[PBEsol on HSE06 geometries] HfZrO4 (space group Pc), C on O's site next to F on O's site, polar orthorhombic phase, Hf and Zr in alternate (001) planes, charge -2, spin 1/2, on the O site with 1 Hf and 2 Zr at a mean 2.11 Å and the O site with 2 Hf and 2 Zr at a mean 2.19 Å, about C1 symmetry, nucleus: Zr with 7 O at 2.08 to 2.22 Å, 3.31 Å from the atom with the most spin (remark: not checked against measurements): quadrupole interaction constant eQV_zz/h for zirconium-91 = 15.6 MHz
[HSE06] α-Al2O3 (space group R-3c), F on O's site next to Zr on Al's site, charge -1, spin 1/2, about C1 symmetry, nucleus: Zr with 5 O at 2.06 to 2.37 Å and 1 F at 2.11 Å, part of the defect and with the most spin (remark: not checked against measurements): quadrupole interaction constant eQV_zz/h for zirconium-91 = -25.9 MHz, asymmetry parameter η = 0.54
[DD-PBE0 on HSE06 geometries] monoclinic ZrO2 (space group P21/c), defect pair of an Al substitutional on Zr and an Al substitutional on Zr, charge -1, spin 1/2, about C1 symmetry, nucleus: Zr with 7 O at 2.09 to 2.25 Å, 4.0 Å from the atom with the most spin (remark: this charge is never the stable one): quadrupole interaction constant eQV_zz/h for zirconium-91 = -36.5 MHz, Voronoi spin population of the atom = 0.001 electrons
[PBEsol on HSE06 geometries] ZrSiO4 (space group I41/amd), N on O's site next to N on O's site, charge -1, spin 1/2, about C1 symmetry, nucleus: Zr with 7 O at 2.12 to 2.35 Å and 1 N at 2.19 Å, 4.77 Å from the atom with the most spin (remark: this charge is never the stable one): quadrupole interaction constant eQV_zz/h for zirconium-91 = 18.1 MHz, Voronoi spin population of the atom = 0.015 electrons